DFT results

Within r2SCAN shifted to the HSE06 gap, LiErF4 (I41/a) (remark: 4f levels left out) is found to have a lowest photon energy with direct absorption coefficient α_dir ≥ 1 μm⁻¹ of 10.33 eV, a calculated absorption onset relative to the band gap of 0.04 eV, a lowest photon energy with direct absorption coefficient α_dir ≥ 10 μm⁻¹ of 10.90 eV, a direct absorption coefficient at 589 nm of 0.00 per μm and a maximum theoretical PV efficiency for a 0.5-micrometer-thick absorber (direct absorption only) of 0.0 %.
Within r2SCAN+rVV10, CsAuPaS3 (Cmcm) is found to have a mean Bader effective charge QB of Cs of 0.82 e, a mean Bader effective charge QB of Au of -0.02 e, a mean Bader effective charge QB of Pa of 2.20 e and a mean Bader effective charge QB of S of -1.00 e.
TeSe2 (C2) was studied in r2SCAN+rVV10, where its atomic volume equals 28.8 Å3/atom.
Within r2SCAN shifted to the HSE06 gap, SrMgSbF (P4/nmm) is found to have a zero-frequency electronic refractive index of 2.64, an ε_inf of 6.97, a refractive index at a wavelength of 589 nm of 2.96, a Δn (long-wavelength limit) of 0.111, a birefringence (λ = 589 nm) of 0.206 and a lowest photon energy with direct absorption coefficient α_dir ≥ 1 μm⁻¹ of 2.82 eV.
LaPdPtGe2 (P4/nmm) was studied in r²SCAN, where its N(EF) equals 0.50 per eV per atom.
Within r2SCAN+rVV10, ZrGeF6 (Cmme) is found to have a number of 2p electrons per fluorine atom in filled states of 5.5 and a barycentre of the filled part of the F 2p band referenced to the valence band edge Ev of -3.54 eV.
V4GaAl (P4/mmm) was studied in r²SCAN, where its Drude plasma frequency equals 3.16 eV, its vF,rms equals 2.25 ×10⁵ m/s, its product of resistivity and mean free path equals 11.5 ×10⁻¹⁶ Ω m², its lowest free-carrier plasma energy equals 1.13 eV, its largest intraband plasma frequency equals 3.79 eV and its product of resistivity and electron mean free path along the most favourable axis equals 8.06 ×10⁻¹⁶ Ω m².
Within r²SCAN, NaAgBe2F6 (C2/c) is found to have a NN Be–F separation of 1.51 Å, a NN Na–F separation of 2.24 Å and a NN Ag–F separation of 2.39 Å.
Y2TiPd3Ga4 (P-4m2) was studied in r²SCAN, where its 4d-projected local density of states at the Fermi level per eV per yttrium atom equals 0.62, its 3d-projected local density of states at the Fermi level per eV per titanium atom equals 1.52, its 4d-projected local density of states at the Fermi level per eV per palladium atom equals 0.29, its 4s-projected local density of states at the Fermi level per eV per gallium atom equals 0.052 and its 4p-projected local density of states at the Fermi level per eV per gallium atom equals 0.50.
Fe4S5 (P4/n) was studied in r2SCAN+rVV10, where its atomic volume equals 20.1 Å3/atom.
Within r²SCAN, Ba2Pt3RhO12 (R-3m) is found to have a bulk modulus K of 131 GPa.
La6N3SeS2 (C2/m) was studied in r²SCAN, where its absorption cross section per unit volume of a small sphere in water from 400 to 700 nm equals 7.9 μm²/μm³ and its absorption cross section per unit volume of a small sphere in water from 700 to 1350 nm equals 27 μm²/μm³.